Simulation summary

According to LAK on r2SCAN geometries, a Ga atom (with a share of the trapped electrons; neighbours O at 1.87, 1.88 and 1.91 Å; nearest metal Ga at 2.70 Å; 1.58 Å from the defect) at an O vacancy (charge 0; the missing O was bonded to 1 In and 2 Ga; nearest metals Ga at 1.5 Å, Ga at 1.6 Å, In at 2.3 Å, Zn at 2.9 Å and Zn at 2.9 Å) in amorphous multicomponent oxide with In, Ga and Zn cations in a mole ratio of 1:2:1 (remark: such values missed their lab check; a learned potential made the glass; the sign means little, as η is near 1) has a C_Q (e²qQ/h) of ⁷¹Ga of -7.9 MHz and an EFG tensor asymmetry of 0.77.
According to HSE06 on r2SCAN geometries, a Ga atom (bonded to 5 O; 3.64 Å from the defect) at interstitial H (charge -1; as H on metal; nearest metals Ga at 1.6 Å, In at 2.5 Å, Ga at 2.7 Å, Ga at 2.8 Å and In at 3.5 Å) in amorphous In-Ga-O with In:Ga = 1:2 (remark: such values missed their lab check; a learned potential made the glass; usually not the lowest form at this charge; includes a lasting rearrangement of the glass) has a C_Q (e²qQ/h) of ⁷¹Ga of -25.6 MHz.
According to LAK on r2SCAN geometries, a Ga atom (neighbours O at 1.84, 1.90 and 1.90 Å; H at 1.59 Å; nearest metal Ga at 2.95 Å; 1.59 Å from the defect) at an O vacancy holding one H (charge +1; as H on metal; the missing O was bonded to 1 Ga and 3 Zn; nearest metals Ga at 1.9 Å, Zn at 2.1 Å, Zn at 2.7 Å, Ga at 2.8 Å and Zn at 3.1 Å) in amorphous Ga-Zn-O with Ga:Zn = 1:1 (remark: such values missed their lab check; a learned potential made the glass) has a C_Q (e²qQ/h) of ⁷¹Ga of 15.9 MHz and an EFG tensor asymmetry of 0.57.
According to r2SCAN, a Ga atom (bonded to 5 O; 2.74 Å from the defect) at interstitial H (charge -1; as a hydroxyl; nearest metals Ga at 2.3 Å, Ga at 2.5 Å, Ga at 2.5 Å, Ga at 2.6 Å and Ga at 2.7 Å) in amorphous In-Ga-Zn oxide (In:Ga:Zn = 1:4:1) (remark: such values missed their lab check; a learned potential made the glass; it may ionize in a larger cell; metals trap two of the electrons, and in HSE06 such forms are almost never as stable as charge +1) has a C_Q (e²qQ/h) of ⁷¹Ga of -12.0 MHz and an EFG tensor asymmetry of 0.60.
At the LAK on r2SCAN geometries level, a Ga atom (bonded to 4 O at 1.82 to 1.86 Å) (the higher in coupling of 2 such) in amorphous Ga-Zn-O with Ga:Zn = 2:1 (no defects, quench #3) (remark: such values missed their lab check; a learned potential made the glass) shows a C_Q (e²qQ/h) of ⁷¹Ga of 10.8 MHz.
According to r2SCAN, a Ga atom (bonded to 4 O; to 5 O without the defect; 3.88 Å from the defect) at an O vacancy (charge 0; the missing O was bonded to 1 In and 2 Ga; nearest metals Ga at 1.3 Å, Ga at 1.4 Å, In at 2.6 Å, Ga at 3.3 Å and In at 3.7 Å) in amorphous In-Ga oxide (In:Ga = 1:5) (remark: such values missed their lab check; a learned potential made the glass; the sign means little, as η is near 1) has a C_Q (e²qQ/h) of ⁷¹Ga of -14.9 MHz and an EFG tensor asymmetry of 0.93.
At the HSE06 on r2SCAN geometries level, a Ga atom (bonded to 4 O; 3.47 Å from the defect) at an O vacancy (charge 0; the missing O was bonded to 1 In, 1 Ga and 1 Zn; nearest metals Ga at 1.6 Å, Zn at 1.6 Å, In at 1.9 Å, Ga at 3.5 Å and Ga at 3.6 Å) in InGaZnO₄ (amorphous, quench rate = 3 K/ps) (remark: such values missed their lab check; a learned potential made the glass) shows a C_Q (e²qQ/h) of ⁷¹Ga of 19.6 MHz.
At the HSE06 on r2SCAN geometries level, a Ga atom (bonded to 4 O; 3.36 Å from the defect) at an O vacancy with one H 2.8 Å away (charge -1; as H on metal; the missing O was bonded to 4 In; the metals nearest to the vacant site are In at 1.7 Å, In at 2.0 Å, In at 2.2 Å, In at 2.4 Å and Ga at 3.4 Å) in amorphous In-Ga-Zn oxide (In:Ga:Zn = 3:2:1) (remark: such values missed their lab check; a learned potential made the glass; it may ionize in a larger cell; metals trap two of the electrons, and in HSE06 such forms are almost never as stable as charge +1) shows a C_Q (e²qQ/h) of ⁷¹Ga of 15.4 MHz.
At the LAK on r2SCAN geometries level, a Ga atom (with a share of the trapped electrons; neighbours O at 1.83, 1.91 and 1.94 Å; nearest metal Ga at 2.43 Å; 2.36 Å from the defect) at an O vacancy holding one H (charge -1; as H on metal; the missing O was bonded to 2 In and 1 Ga; nearest metals In at 1.6 Å, Ga at 2.4 Å, In at 2.4 Å, Ga at 2.8 Å and Zn at 3.1 Å) in amorphous multicomponent oxide with In, Ga and Zn cations in a mole ratio of 2:3:1 (remark: such values missed their lab check; a learned potential made the glass; metals trap two of the electrons, and in HSE06 such forms are almost never as stable as charge +1) shows a C_Q (e²qQ/h) of ⁷¹Ga of -18.2 MHz and an EFG tensor asymmetry of 0.34.
According to LAK on r2SCAN geometries, a Ga atom (bonded to 4 O; 3.88 Å from the defect) at an O vacancy (charge +2; the missing O was bonded to 2 In and 1 Ga; nearest metals In at 2.3 Å, In at 2.4 Å, Ga at 3.3 Å, In at 3.4 Å and In at 3.6 Å) in amorphous In-Ga-O with In:Ga = 1:1 (remark: such values missed their lab check; a learned potential made the glass) has a C_Q (e²qQ/h) of ⁷¹Ga of -17.2 MHz.
According to HSE06 on r2SCAN geometries, a Ga atom (bonded to 5 O; 3.68 Å from the defect) at an O vacancy (charge +2; the missing O was bonded to 3 Ga; nearest metals Ga at 2.4 Å, Ga at 2.5 Å, Ga at 2.7 Å, Ga at 3.1 Å and Ga at 3.7 Å) in amorphous Ga₂O₃ (remark: such values missed their lab check; a learned potential made the glass; includes a lasting rearrangement of the glass) has a C_Q (e²qQ/h) of ⁷¹Ga of 7.6 MHz.
At the HSE06 on r2SCAN geometries level, a Ga atom (bonded to 4 O; 3.96 Å from the defect) at interstitial H (charge +1; as a hydroxyl; nearest metals Zn at 2.3 Å, Ga at 2.3 Å, Zn at 2.8 Å, Ga at 2.9 Å and Ga at 3.0 Å) in amorphous multicomponent oxide with In, Ga and Zn cations in a mole ratio of 1:3:2 (remark: such values missed their lab check; a learned potential made the glass; includes a lasting rearrangement of the glass) shows a C_Q (e²qQ/h) of ⁷¹Ga of 12.4 MHz.
According to r2SCAN, a Ga atom (bonded to 4 O; 3.69 Å from the defect) at interstitial H (charge +1; as a hydroxyl; nearest metals Ga at 2.3 Å, Ga at 2.3 Å, Ga at 2.5 Å, Ga at 3.3 Å and Ga at 3.3 Å) in amorphous Ga-Zn-O with Ga:Zn = 5:1 (remark: such values missed their lab check; a learned potential made the glass) has a C_Q (e²qQ/h) of ⁷¹Ga of 15.2 MHz and an EFG tensor asymmetry of 0.54.
According to HSE06 on r2SCAN geometries, a Ga atom (bonded to 5 O; 2.84 Å from the defect) at an O vacancy holding one H (charge +1; as H on metal; the missing O was bonded to 2 In and 2 Ga; nearest metals In at 1.9 Å, Ga at 2.0 Å, In at 2.1 Å, Ga at 2.9 Å and Ga at 3.6 Å) in amorphous In-Ga-O with In:Ga = 2:1 (remark: such values missed their lab check; a learned potential made the glass; includes a lasting rearrangement of the glass; the sign means little, as η is near 1) has a C_Q (e²qQ/h) of ⁷¹Ga of 18.7 MHz.
According to r2SCAN, a Ga atom (bonded to 4 O; 3.16 Å from the defect) at interstitial H (charge -1; as H on metal; nearest metals In at 1.8 Å, Zn at 1.9 Å, Zn at 2.5 Å, Zn at 3.0 Å and Zn at 3.0 Å) in amorphous In-Ga-Zn oxide (In:Ga:Zn = 1:3:6) (remark: such values missed their lab check; a learned potential made the glass; usually not the lowest form at this charge) has a C_Q (e²qQ/h) of ⁷¹Ga of -15.1 MHz and an EFG tensor asymmetry of 0.70.
According to r2SCAN, a Ga atom (bonded to 4 O; 2.89 Å from the defect) at an O vacancy holding one H (charge +1; as H on metal; the missing O was bonded to 1 Ga and 2 Zn; nearest metals Zn at 1.7 Å, Zn at 1.8 Å, Ga at 2.9 Å, Zn at 3.0 Å and Zn at 3.5 Å) in amorphous Ga-Zn-O with Ga:Zn = 1:5 (remark: such values missed their lab check; a learned potential made the glass) has a C_Q (e²qQ/h) of ⁷¹Ga of -13.6 MHz and an EFG tensor asymmetry of 0.68.
At the r2SCAN with semicore states level, a Ga atom (bonded to 4 O at 1.82 to 1.88 Å) in amorphous multicomponent oxide with In, Ga and Zn cations in a mole ratio of 1:1:2 (no defects, quench #7) (remark: such values missed their lab check; a learned potential made the glass) shows a C_Q (e²qQ/h) of ⁷¹Ga of 19.4 MHz.
According to r2SCAN, a Ga atom (bonded to 5 O; to 4 O without the defect; 3.01 Å from the defect) at an O vacancy (charge +2; the missing O was bonded to 2 In, 1 Ga and 1 Zn; nearest metals Ga at 2.1 Å, Zn at 2.4 Å, In at 2.4 Å, In at 2.7 Å and Ga at 3.0 Å) in amorphous multicomponent oxide with In, Ga and Zn cations in a mole ratio of 2:1:2 (remark: such values missed their lab check; a learned potential made the glass; includes a lasting rearrangement of the glass) has a C_Q (e²qQ/h) of ⁷¹Ga of -13.3 MHz and an EFG tensor asymmetry of 0.57.